First-principles data

With LAK with a full core hole on r2SCAN geometries, we obtain for an O atom (neighbours Ga at 1.89 Å (which has 4 O), Zn at 2.04 Å (4 O), In at 2.19 Å (5 O), In at 2.36 Å (6 O)) in amorphous InGaZnO$_4$ (defect-free, quenched sample 1, 1 eV broadening, energy scale calibrated to ZnO's measured peak) (remark: not checked against measurements; a learned potential made the glass) an oxygen K-edge photoabsorption cross section at peak 1 of 4 of 1.14 Mb, an O K-edge absorption cross section at the 2nd of 4 peaks of 0.96 Mb, a σ$_{peak}$ (O K-edge XAS, peak 3 of 4) of 0.88 Mb and a σ$_{peak}$ (O K-edge, peak 4 of 4) of 0.36 Mb.
Calculations on an O atom (neighbours Ga at 1.84 Å (which has 4 O), Zn at 1.94 Å (4 O), Zn at 2.00 Å (4 O), In at 2.41 Å (5 O)) in amorphous In-Ga-Zn oxide (In:Ga:Zn = 1:1:4) (defect-free, quenched sample 3, 1 eV broadening, energy scale calibrated to ZnO's measured peak) with r2SCAN with half a core hole (remark: not checked against measurements; a learned potential made the glass) yield an oxygen K-edge photoabsorption cross section at peak 1 of 2 of 1.21 Mb and an O K-edge absorption cross section at the 2nd of 2 peaks of 0.52 Mb.
With r2SCAN with half a core hole, we obtain for an O atom (neighbours Ga at 1.88 Å (which has 4 O), Zn at 2.02 Å (4 O), In at 2.15 Å (6 O), Zn at 2.19 Å (5 O)) in amorphous In-Ga-Zn oxide (In:Ga:Zn = 5:1:6) (defect-free, quenched sample 2, 1 eV broadening, energy scale calibrated to ZnO's measured peak) (remark: not checked against measurements; a learned potential made the glass) an oxygen K-edge photoabsorption cross section at peak 1 of 2 of 1.30 Mb and an O K-edge absorption cross section at the 2nd of 2 peaks of 1.06 Mb.
Calculations on an O atom (neighbours Zn at 2.04 Å (which has 4 O), Zn at 2.07 Å (4 O), In at 2.15 Å (5 O), In at 2.21 Å (6 O); 2.74 Å from the defect) at an O vacancy (charge 0; the missing O was bonded to 2 In and 2 Zn; nearest metals Zn at 1.6 Å, In at 2.0 Å, Zn at 2.1 Å, In at 2.3 Å and Zn at 3.4 Å) in amorphous indium-zinc oxide (1:1 In:Zn) (1 eV broadening, energy scale calibrated to ZnO's measured peak) with LAK with a full core hole on r2SCAN geometries (remark: not checked against measurements; a learned potential made the glass; it may ionize in a larger cell) yield an oxygen K-edge photoabsorption cross section at peak 1 of 2 of 0.82 Mb and an O K-edge absorption cross section at the 2nd of 2 peaks of 0.93 Mb.
With r2SCAN with half a core hole, we obtain for an O atom (neighbours In at 2.06 Å (which has 6 O), In at 2.15 Å (5 O), In at 2.19 Å (5 O)) in In-Ga-Zn oxide (amorphous, 3:1:1 metal atomic ratio) (defect-free, quenched sample 2, 1 eV broadening, energy scale calibrated to ZnO's measured peak) (remark: not checked against measurements; a learned potential made the glass) an oxygen K-edge photoabsorption cross section at peak 1 of 2 of 1.26 Mb and an O K-edge absorption cross section at the 2nd of 2 peaks of 1.00 Mb.
Calculations on an O atom (neighbours Ga at 1.81 Å (which has 4 O), In at 2.01 Å (4 O), Zn at 2.02 Å (4 O); 1.88 Å from the defect) at an O vacancy (charge +2; the missing O was bonded to 2 In, 1 Ga and 1 Zn; nearest metals Ga at 2.1 Å, Zn at 2.4 Å, In at 2.4 Å, In at 2.6 Å and Ga at 3.2 Å) in In-Ga-Zn oxide (amorphous, 2:1:2 metal atomic ratio) (1 eV broadening, energy scale calibrated to ZnO's measured peak) with r2SCAN with a full core hole (remark: not checked against measurements; a learned potential made the glass) yield an oxygen K-edge photoabsorption cross section at peak 1 of 4 of 1.02 Mb, an O K-edge absorption cross section at the 2nd of 4 peaks of 0.71 Mb, a σ$_{peak}$ (O K-edge XAS, peak 3 of 4) of 0.61 Mb and a σ$_{peak}$ (O K-edge, peak 4 of 4) of 0.53 Mb.
With r2SCAN with a full core hole, we obtain for an O atom (neighbours Ga at 1.83 Å (which has 3 O), Zn at 2.04 Å (4 O), Zn at 2.12 Å (4 O), Zn at 2.21 Å (3 O); 2.49 Å from the defect) at an O vacancy (charge 0; the missing O was bonded to 1 Ga and 3 Zn; nearest metals Zn at 1.4 Å, Zn at 1.6 Å, Zn at 2.0 Å, Ga at 2.5 Å and Zn at 2.9 Å) in In-Ga-Zn oxide (amorphous, 1:3:6 metal atomic ratio) (1 eV broadening, energy scale calibrated to ZnO's measured peak) (remark: not checked against measurements; a learned potential made the glass) an oxygen K-edge photoabsorption cross section at peak 1 of 4 of 1.10 Mb, an O K-edge absorption cross section at the 2nd of 4 peaks of 0.70 Mb, a σ$_{peak}$ (O K-edge XAS, peak 3 of 4) of 0.66 Mb and a σ$_{peak}$ (O K-edge, peak 4 of 4) of 0.44 Mb.
With r2SCAN with half a core hole, we obtain for the mean spectrum of 8 random O atoms in In-Ga-Zn oxide (amorphous, 5:1:3 metal atomic ratio) (defect-free, quenched sample 4, 1 eV broadening, energy scale calibrated to ZnO's measured peak) (remark: not checked against measurements; a learned potential made the glass) an oxygen K-edge photoabsorption cross section at peak 1 of 2 of 0.96 Mb and an O K-edge absorption cross section at the 2nd of 2 peaks of 0.94 Mb.
With LAK with a full core hole on r2SCAN geometries, we obtain for an O atom (of a hydroxyl; neighbours In at 2.07 Å (which has 6 O), In at 2.26 Å (6 O); H at 0.984 Å; 0.98 Å from the defect) at interstitial H (charge +1; as a hydroxyl; nearest metals Ga at 2.4 Å, In at 2.6 Å, In at 2.9 Å, In at 3.1 Å and In at 3.3 Å) in amorphous In-Ga-Zn oxide (In:Ga:Zn = 10:1:1) (1 eV broadening, energy scale calibrated to ZnO's measured peak) (remark: not checked against measurements; a learned potential made the glass; includes a lasting rearrangement of the glass) an oxygen K-edge photoabsorption cross section at peak 1 of 2 of 1.10 Mb and an O K-edge absorption cross section at the 2nd of 2 peaks of 0.93 Mb.
Calculations on an O atom (neighbours In at 2.15 Å (which has 5 O), In at 2.17 Å (6 O), In at 2.18 Å (6 O), In at 2.45 Å (6 O)) in amorphous In-Ga-Zn oxide (In:Ga:Zn = 2:1:1) (defect-free, quenched sample 4, 1 eV broadening, energy scale calibrated to ZnO's measured peak) with r2SCAN with a full core hole (remark: not checked against measurements; a learned potential made the glass) yield an oxygen K-edge photoabsorption cross section at peak 1 of 3 of 1.08 Mb, an O K-edge absorption cross section at the 2nd of 3 peaks of 0.86 Mb and a σ$_{peak}$ (O K-edge XAS, peak 3 of 3) of 0.41 Mb.